Calculated properties

hybrid DFT (HSE06) gives monoclinic LaMnNbO$_{6}$Sr (space group Pc) a calculated least direct gap of 3.56 eV, a density of 5.93 g/cm³ and an energy above competing phases of -10 meV/atom.
r2SCANh gives triclinic lead titanium oxide PbTi$_{7}$O$_{16}$ (space group P1) a formation energy of -3.03 eV/atom.
DFT (r2SCAN) gives cubic molybdenum germanide MoGe (space group P2$_{1}$3) a calculated band gap of 0.00 eV.
r2SCAN+U gives orthorhombic copper nickel palladium oxide CuNiPdO$_{4}$ (space group Imma) (remark: the magnetic order is undecided) a largest atomic moment of 1.62 μB, a magnetisation of 0.00 T and a lead of parallel spins over the best other order of -65 meV per magnetic atom.
r2SCAN+rVV10 gives the (221) surface of A15 V3Ir (space group Pm-3n) a surface energy of 3.82 J/m2.
r2SCAN+rVV10 gives monoclinic Cu$_{2}$HgSSe$_{3}$Si (space group Cm) a formation energy of -0.38 eV/atom.
r2SCAN+rVV10 predicts that the (001) surface of Ba4Zr3O10 (space group I4/mmm) has a semilocal electron affinity of 0.43 eV and a semilocal ionisation energy of 4.16 eV.
DFT (r2SCAN) gives the (01-18) surface of GaAlSb2 (space group R3m) a surface energy of 0.61 J/m2.
r2SCAN+rVV10 gives monoclinic C$_{4}$H$_{6}$O$_{5}$N$_{6}$ (space group P2$_{1}$) a density of 1.83 g/cm³, an energy above competing phases of 520 meV/atom and a cohesive energy of 4.37 eV/atom.
DFT (r2SCAN) predicts that Sc2AgGe2 (space group P4/mbm) has a bulk modulus of 97 GPa.
DFT (r2SCAN) gives monoclinic Fe$_{7}$O$_{16}$Si$_{4}$ (space group P2$_{1}$/c) a magnetic moment of 0.00 μB/atom.
DFT-LDA gives the (130) surface of Nb10C7 (space group C2/m) a work function of 3.60 eV.
r2SCAN+rVV10 predicts that rhombohedral strontium aluminum oxide Sr$_{3}$Al$_{2}$O$_{6}$ (space group R-3c) has a shear modulus of 48 GPa and a Young's modulus of 125 GPa.
DFT (r2SCAN) predicts that La4AsTe3 (space group Cmmm) has a bulk modulus of 59 GPa.
r2SCAN+rVV10 gives the (0001) surface of RhTa3S6 (space group P6322) a work function of 4.75 eV.
evGW0 from r2SCAN predicts that tetragonal zinc beryllium selenide ZnBeSe$_{2}$ (space group I-42d) has a least direct gap by evGW0 of 4.27 eV.
hybrid DFT (HSE06) gives cubic O$_{4}$SiTi (space group F-43m) a magnetic moment of 0.00 μB/atom.
DFT (r2SCAN) gives monoclinic AsP$_{15}$Pd$_{48}$ (space group Cm) a shear modulus of 34 GPa and a Young's modulus of 96 GPa.
r2SCAN0 gives tetragonal barium strontium calcium oxide BaSr$_{23}$Ca$_{8}$O$_{32}$ (space group P4/mmm) a volume of 16.3 Å³/atom.
DFT (r2SCAN) gives a (001) slab of monoclinic barium titanium oxide Ba$_{3}$Ti$_{3}$O$_{8}$ (space group C2/m) an adsorption energy of whole H2 in r2SCAN of -0.11 eV.
DFT (r2SCAN) gives cubic zirconium gallium carbide Zr$_{3}$GaC$_{4}$ (space group Pm-3m) a density of 6.40 g/cm³, an energy above competing phases of 456 meV/atom, a cohesive energy of 6.60 eV/atom and a states at Fermi level of 0.32 per eV per atom.
r2SCAN+rVV10 predicts that Bi8Ge7MoTe20 (space group Cm) has a shear modulus of 16 GPa and a Young's modulus of 41 GPa.
DFT (r2SCAN) predicts that Li4Ca3Si2N6 (space group C2/m) has a shear modulus of 78 GPa and a Young's modulus of 188 GPa.
DFT-LDA gives Sc6Sn2O (space group P-3m1) a repulsion by spin fluctuations μₛ of 2.2.